Li2NbBiO6 (lithium niobium bismuth oxide) in No. 146
functional: optB88-vdW
remark: doubtful
direction-averaged hole mass mh (harmonic mean): 2.094 mₑ

Mg2Cd2SSeTe2 in No. 25, +1% biaxial strain in the (001) plane
functional: r2SCAN meta-GGA
direction-averaged hole mass mh (harmonic mean): 0.373 mₑ
total energy per atom referenced to zero strain: 0.722 meV atom⁻¹
avg. in-plane stress (+ = tension): 0.417 GPa

Zr2GeSiO8 in No. 82, -3.6% uniaxial strain along [001], other dimensions held
functional: GGA-PBE
remark: doubtful
direction-averaged hole mass mh (harmonic mean): 2.618 mₑ

TiSiO4 (titanium orthosilicate) in No. 65
functional: DFT-LDA
direction-averaged hole mass mh (harmonic mean): 1.725 mₑ
VRH shear modulus G: 154.8 GPa
modulus of elasticity (Hill average): 391.2 GPa
isotropic Poisson ratio (VRH): 0.264
polycrystalline longitudinal elastic wave velocity vl: 10.54 km/s

GaScAl2O6 (gallium scandium aluminum oxide) in No. 146, -2.25% biaxial strain in the (0001) plane
functional: GGA-PBEsol
remark: doubtful
direction-averaged hole mass mh (harmonic mean): 1.655 mₑ

Mg3GaAlO6 (magnesium gallium aluminum oxide) in No. 160, +1% uniaxial strain along [0001]
functional: r2SCAN meta-GGA
remark: doubtful
direction-averaged hole mass mh (harmonic mean): 2.933 mₑ

CdZn4Se5 in I-4m2, -1% biaxial strain in the (100) plane
functional: GGA-PBEsol
direction-averaged hole mass mh (harmonic mean): 0.208 mₑ
total energy per atom referenced to zero strain: 1.808 meV atom⁻¹
avg. in-plane stress (+ = tension): -1.122 GPa

CsKTe (cesium potassium telluride) in No. 216
functional: r2SCAN+D4
remark: doubtful
direction-averaged hole mass mh (harmonic mean): 2.203 mₑ

Pb5SeTe4 in No. 166
functional: LAK
remark: doubtful
direction-averaged hole mass mh (harmonic mean): 0.124 mₑ

CaPbHfTiO6 in No. 6
functional: r2SCAN meta-GGA
remark: doubtful: the cell's symmetry or starting geometry may have kept it from a lower structure
direction-averaged hole mass mh (harmonic mean): 1.691 mₑ

Al4Sb3As in No. 215
functional: GGA-PBEsol
direction-averaged hole mass mh (harmonic mean): 0.160 mₑ

K2TaNbO6 (potassium tantalum niobium oxide) in No. 5
functional: GGA-PBEsol
direction-averaged hole mass mh (harmonic mean): 1.620 mₑ